{"compound": "CoGe2", "space_group": "Fm-3m, cubic", "system": "(331) slab, NM calculation", "method": "r2SCAN meta-GGA", "surface energy [J/m²]": 1.2}
{"compound": "Cu3ZnV4O14", "space_group": "P1, triclinic", "method": "r²SCAN+U", "bulk modulus [GPa]": 72}